Calculated properties

According to r²SCAN+rVV10, a loss peak (mostly the O-H stretch of OH bonded to two Zn) in the infrared difference spectrum (after less before, reacting groups only, field normal to the surface, 20 cm-1 line width) of the step O-H* + Si(OEt)4 → O-Si(OEt)3* + EtOH on amorphous InGaZnO4 with 6.9 OH/nm² (simulation cell of 1.2 nm²) (remark: not checked against measurements; one small patch, and a learned potential made the glass; the product may have lower forms) has a decrease in IR intensity per cell (single-line equivalent, matched by peak height) of 20 km/mol.
According to r²SCAN-D4//ωB97X-D3(BJ), the product complex of the gas-phase ligand exchange Hf(N(CH3)2)3Cp + AlCl3 → Hf(N(CH3)2)2CpCl + Al(N(CH3)2)Cl2 (singlet state) (remark: not checked against measurements) has a H(298 K) − ΣH(free reactants, 298 K) of -233.7 kJ mol⁻¹.
At the r²SCAN+rVV10 + spin-orbit coupling level, an adatom of F on free-standing monolayer WSe2 (2H) under 4% biaxial tension (remark: such values missed their lab check) shows an acceptor ionization energy (-1/0) of 0.46 eV, a (-1/0) CTL below the CBM of 0.50 eV and a Fermi-level position of the 0/-1 charge-state transition, with the vacuum level as zero of -4.80 eV.
According to DFT-PBEsol, a S_O center in monoclinic gallium oxide (threefold-coordinated O site with two octahedral Ga neighbors, charge state +2, S relaxed off-site) has a S self-force constant along the softest principal axis of 9.6 eV/Å², an on-site force constant of S along the intermediate principal axis of 18.3 eV/Å² and a S self-force constant along the stiffest principal axis of 23.6 eV/Å².